DFT results

* NbNpCsO6 [Imma, orthorhombic]: r²SCAN+U first-neighbor distance r(Nb–O) 1.95 Å, first-neighbor distance r(Np–O) 2.04 Å, first-neighbor distance r(Cs–O) 3.32 Å
* Zr2WCo3 [R-3m]: r²SCAN first-neighbor distance r(W–Co) 2.49 Å, first-neighbor distance r(Zr–Co) 2.87 Å
* PtCo3 [I4/mmm, tetragonal]: r²SCAN Co–Co nearest-neighbor distance 2.58 Å, first-neighbor distance r(Co–Pt) 2.58 Å
* Sc6PtGe2Se3 [C2/m]: r²SCAN first-neighbor distance r(Sc–Ge) 2.70 Å, first-neighbor distance r(Sc–Pt) 2.70 Å, first-neighbor distance r(Sc–Se) 2.77 Å
* Ti3Cu4Sn4 [Immm]: r²SCAN first-neighbor distance r(Cu–Sn) 2.51 Å, first-neighbor distance r(Ti–Sn) 2.88 Å
* Pa2CeCs2Se6 [C2/m, monoclinic]: r²SCAN+rVV10 first-neighbor distance r(Pa–Se) 2.90 Å, first-neighbor distance r(Ce–Se) 2.99 Å, first-neighbor distance r(Cs–Se) 3.60 Å
* MgPuAsN [R-3m, rhombohedral]: r²SCAN first-neighbor distance r(Pu–N) 2.19 Å, first-neighbor distance r(Mg–As) 2.51 Å
* Mg3Ru2CuSn3 [P-62m]: r²SCAN first-neighbor distance r(Mg–Cu) 2.60 Å, first-neighbor distance r(Mg–Ru) 2.73 Å, first-neighbor distance r(Cu–Sn) 2.82 Å
* Tm2H4Se [R-3m, rhombohedral]: r²SCAN first-neighbor distance r(Tm–H) 2.13 Å, first-neighbor distance r(Tm–Se) 2.89 Å
* AgKC2 [P4/mmm, tetragonal]: r²SCAN C–C nearest-neighbor distance 1.24 Å, first-neighbor distance r(Ag–C) 2.03 Å, first-neighbor distance r(K–C) 3.07 Å
* PtPd5 [P-6m2, hexagonal]: r²SCAN Pd–Pd nearest-neighbor distance 2.74 Å, Pt–Pt nearest-neighbor distance 2.74 Å
* Fe3Ca8N8 [C2/m, monoclinic]: r²SCAN first-neighbor distance r(Fe–N) 1.73 Å, first-neighbor distance r(Ca–N) 2.35 Å
* Co3La [R-3m, rhombohedral]: r²SCAN Co–Co nearest-neighbor distance 2.37 Å, first-neighbor distance r(La–Co) 2.82 Å
* Sr8AuAs5 [I-4]: r²SCAN+rVV10 first-neighbor distance r(Sr–As) 3.07 Å, first-neighbor distance r(Sr–Au) 3.25 Å
* Ca6Ba [C2/m, monoclinic]: r²SCAN Ca–Ca nearest-neighbor distance 3.87 Å, Ba–Ba nearest-neighbor distance 4.00 Å
* Ti4V2N3S3 [C2/c]: r²SCAN first-neighbor distance r(Ti–N) 2.07 Å, first-neighbor distance r(V–N) 2.12 Å, first-neighbor distance r(V–S) 2.44 Å
* Cd2Na14O9 [P-3, trigonal]: r²SCAN first-neighbor distance r(Cd–O) 2.20 Å, first-neighbor distance r(Na–O) 2.27 Å
* FeZr2P [Amm2, orthorhombic]: r²SCAN first-neighbor distance r(Fe–P) 2.42 Å, first-neighbor distance r(Zr–Fe) 2.69 Å, first-neighbor distance r(Zr–P) 2.71 Å
* AlHfSc6 [P4/mmm, tetragonal]: r²SCAN Sc–Sc nearest-neighbor distance 3.15 Å, first-neighbor distance r(Sc–Al) 3.19 Å, first-neighbor distance r(Sc–Hf) 3.19 Å
* Zn2Pt3Y [P6/mmm, hexagonal]: r²SCAN first-neighbor distance r(Pt–Zn) 2.54 Å, first-neighbor distance r(Y–Zn) 3.17 Å
* C16H26NiO2S4 [P-1, triclinic]: r²SCAN+rVV10 first-neighbor distance r(H–C) 1.09 Å, first-neighbor distance r(C–O) 1.30 Å, first-neighbor distance r(C–S) 1.70 Å, first-neighbor distance r(Ni–S) 2.20 Å
* Au3Ca7 [Pbca, orthorhombic]: r²SCAN first-neighbor distance r(Ca–Au) 2.95 Å
* Cu2AgF5 [P21/m, monoclinic]: r²SCAN+U first-neighbor distance r(Cu–F) 1.87 Å, first-neighbor distance r(Ag–F) 2.47 Å
* BaIn2Te4 [I422]: r²SCAN+rVV10 first-neighbor distance r(In–Te) 2.82 Å, first-neighbor distance r(Ba–Te) 3.62 Å
* Ga2BeLa2O7 [P-421m, tetragonal]: r²SCAN first-neighbor distance r(Be–O) 1.67 Å, first-neighbor distance r(Ga–O) 1.82 Å, first-neighbor distance r(La–O) 2.41 Å
* C10H13ClN4O [Cc, monoclinic]: r²SCAN+rVV10 first-neighbor distance r(H–N) 1.02 Å, first-neighbor distance r(C–H) 1.09 Å, first-neighbor distance r(C–O) 1.24 Å, first-neighbor distance r(C–N) 1.30 Å, C–C nearest-neighbor distance 1.41 Å, first-neighbor distance r(C–Cl) 1.75 Å
* Ni5CrAs [P4/mmm, tetragonal]: r²SCAN first-neighbor distance r(Ni–As) 2.33 Å, first-neighbor distance r(Cr–Ni) 2.51 Å, Ni–Ni nearest-neighbor distance 2.51 Å
* NbHf2B2 [P4/mbm, tetragonal]: r²SCAN B–B nearest-neighbor distance 1.84 Å, first-neighbor distance r(Hf–B) 2.54 Å, first-neighbor distance r(Nb–B) 2.63 Å
* Pb3Zr5Se [P63/mcm, hexagonal]: r²SCAN first-neighbor distance r(Zr–Se) 2.74 Å, first-neighbor distance r(Zr–Pb) 3.00 Å, Zr–Zr nearest-neighbor distance 3.06 Å
* InSmBa2Se5 [Cmc21, orthorhombic]: r²SCAN+rVV10 first-neighbor distance r(In–Se) 2.53 Å, first-neighbor distance r(Sm–Se) 2.80 Å, first-neighbor distance r(Ba–Se) 3.27 Å
* HfGa2MgO6 [R3, rhombohedral]: r²SCAN first-neighbor distance r(Ga–O) 1.91 Å, first-neighbor distance r(Hf–O) 2.03 Å, first-neighbor distance r(Mg–O) 2.06 Å
* InCe3Rb4Se8 [R-3m, rhombohedral]: r²SCAN+rVV10 first-neighbor distance r(In–Se) 2.87 Å, first-neighbor distance r(Ce–Se) 2.97 Å, first-neighbor distance r(Rb–Se) 3.41 Å